Computed values

r2SCAN run on Si7Sn (P3m1, trigonal), -1.6% uniaxial deformation along [1-100] finished: mean atomic volume = 22 A^3/atom
r2SCAN run on Ca3PIBr2 (P4/mmm), on the lattice of Ca3AsIBr2 finished: calculated smallest valence-to-conduction band gap at the same k-point = 1.814 eV
PBEsol run on AlYPd2 (P4/mmm) finished: mean atomic volume = 17 A^3/atom
r2SCAN run on PdTi2Zn (I4/mmm, tetragonal) finished: formation enthalpy = -0.4 eV/atom
PBEsol run on Ga2LaNi4Zr (P-6m2, hexagonal) finished: mean atomic volume = 16 A^3/atom
SevenNet-l3i5 (machine-learned potential) run on AuCuPdZn (Pmmm, orthorhombic) finished: incompressibility = 136 GPa
PET-OMat-S (machine-learned potential) run on AuBaP (I4_1md, tetragonal) finished: stiffness matrix element C44 = 26.18 GPa, Hill-averaged Poisson ratio = 0.298, speed of sound (longitudinal, polycrystalline) = 3.592 km s⁻¹, v_t (polycrystal) = 1.925 km s⁻¹, θ_D from the mean sound velocity = 215.4 K
PBEsol+SOC run on BaOsAsO6 (P312) (remark: not the ground state) finished: magnetization M = 0.2 μB per atom